Computed values

germanium-I, N-vacancy complex ($\mathrm{V_{Ge}}$–$\mathrm{N_{Ge}}$), at the measured lattice, charge -3
functional: r2SCAN
average partial charge from Bader analysis of 3 germanium atoms 2.6 Å away from the defect center: 0.49 e
Bader atomic charge at a single Ge site (distance to defect centre: 2.8 Å): 0.09 e
average partial charge from Bader analysis of 2 germanium atoms 2.9 Å away from the defect center: 0.07 e
average partial charge from Bader analysis of 2 germanium atoms 3.9 Å away from the defect center: -0.02 e
average partial charge from Bader analysis of 4 germanium atoms 4.1 Å away from the defect center: -0.03 e
average partial charge from Bader analysis of 2 germanium atoms 4.2 Å away from the defect center: -0.04 e

bare Si0.5Ge0.5(100), with buckled dimers (p(2×2)), surface Ge atom (bonded to 3 Si, and to C of the adsorbate; 0.5 Å below the adsorbate-free surface's top heavy atom) beside intact adsorbed hexafluoroacetylacetone (enol), coverage 0.82 per nm²
functional: r²SCAN on r²SCAN+rVV10 geometries
remark: one random arrangement of the alloy
net Bader charge of the germanium atom in the ground state: 0.05 e
Bader atomic charge q(Ge) in the core-hole final state, hole charge counted: -0.58 e